| Formula | Symmetry | System | Method | Remark | Work function [eV] |
|---|---|---|---|---|---|
| Ti6CO2 | #58 | (001) face, 4.4 Å film | r2SCAN | - | 3.3 |
| Ti-Ta compound TiTa8 | #139 | (100) face, 4.9 Å film | HSEsol | - | 3.8 |
| barium nickel silicide (BaNi2Si) | - | film with its surfaces parallel to the (100) planes, about 10 Å thick | HISS+SOC | - | 2.7 |
| Ca-Ir-Sn compound CaIrSn3 | #107 | (100) face, 4.7 Å film | r2SCAN | - | 4.0 |
| Mg-Y-Sc compound MgY5Sc4 | #123 | (110) face, 7.3 Å film | HSE06 | - | 2.8 |
| Ta-Mo compound Ta2Mo3 | #123 | (110) face, 9.0 Å film | HSE12s | - | 4.6 |
| Rh-Ni compound Rh2Ni3 | - | film with its surfaces parallel to the (001) planes, about 13 Å thick ({110} on the underlying cubic axes), with Cu for the outermost Ni | vdW-DF-cx | doubtful | 4.6 |
| Ir-Ni compound Ir4Ni | #87 | (100) face, 6.0 Å film | r2SCAN | - | 4.9 |